MN15-L gives In substituting for Ir in IrSn2 (Fm-3m) (1 in 8) a density of electronic states g(E) within roughly 0.4 eV on either side of the Fermi level of 0.338 states/eV per atom.

DFT-PBEsol predicts that a Ti8N3O2(1 1 0) slab (#12) (5.0 Å film) has a mean nearest-neighbour distance of 1.988 angstrom, a film thickness (nucleus to nucleus) of 3.367 angstrom and a closest atom–atom distance of 1.925 angstrom.

HSE06+D3(BJ) predicts that a neutral hafnium self-interstitial (Hf_i) in TaHf3Se8 (#164) (36-atom cell) has a density of electronic states g(E) within roughly 0.4 eV on either side of the Fermi level of 0.202 states/eV per atom.

hybrid DFT (HSE06) gives a selenium atom occupying a copper lattice site (SeCu) in Cu2La2O5 (#55) (1 in 8) (remark: doubtful: the cell isn't fully relaxed) a density of electronic states g(E) within roughly 0.4 eV on either side of the Fermi level of 0.146 states/eV per atom.

DFT-PBEsol predicts that a HfFe2F8(1 1 0) slab (#121) (3.5 Å film) (remark: doubtful: the cell isn't fully relaxed) has a valence band maximum below the vacuum level of 6.07 eV.

DFT (r2SCAN) gives GaBa2Se (#11) a density of electronic states g(E) within roughly 0.4 eV on either side of the Fermi level of 0.560 states/eV per atom.

MS-PBEl predicts that an InPd4Sc2Y(10-10) slab (#166) (4.0 Å film) has a density of electronic states g(E) within roughly 0.2 eV on either side of the Fermi level of 0.688 states/eV per atom.

PET-MAD-S 1.6 (machine-learned potential) predicts that RhZn8 (I4/mmm) (remark: doubtful: it relaxed to a cell whose proportions differ from the given one's by over 8%) has a volume per atom of 13.9 Å³/atom.

MS-PBEl gives Rb substituting for Sr in Sr2CaO3 (P-3m1) (1 in 8) (remark: doubtful: it includes the strain energy of another functional's geometry) an energy of substitution of 4.90 eV.

hybrid DFT (HSE06) gives a phosphorus atom occupying a selenium lattice site (PSe) (5-fold site) in Y2CaSe4 (#10) (1 in 16) a theoretical largest Eg near the Fermi energy of 1.171 eV, a theoretical energy separation between the highest filled and lowest empty states of 0.706 eV, a net μ_spin per cell of 1 μB and a maximum site-projected spin moment of 0.554 μB.

r²SCAN+rVV10 predicts that a tantalum atom occupying a hafnium lattice site (TaHf) in Al2CoHf (#123) (1 in 8) has a density of electronic states g(E) within roughly 0.4 eV on either side of the Fermi level of 0.470 states/eV per atom, a spin polarization around the Fermi energy of -11.87 % and a maximum site-projected spin moment of 0.855 μB.

DFT (r2SCAN) predicts that a cadmium atom occupying an yttrium lattice site (CdY) (site 2 of 2) in h-InYO3 (1 in 6) has a lattice parameter a of 6.287 angstrom, a c-axis lattice parameter of 12.32 angstrom, a mean distance between the dopant and its 7 nearest neighbours of 2.431 angstrom and a relative variation of the volume per atom of 0.071 %.

DFT-PBEsol predicts that a SnCu2S3(0 1 0) slab (#43) (5.7 Å film) has a conduction band minimum below the vacuum level of 4.86 eV.

GAM gives Cu5Rh (#12) a theoretical bandgap energy of 0.00 eV.

WC predicts that a Co2LaAs2(1 0 1) slab (#139) (3.7 Å film) (remark: doubtful: it includes the strain energy of another functional's geometry) has a specific surface energy of 1.29 J/m^2.

PET-OMat-S (machine-learned potential) predicts that Sc2IrPt3 (R-3m) has a bulk modulus B0 of 185 GPa.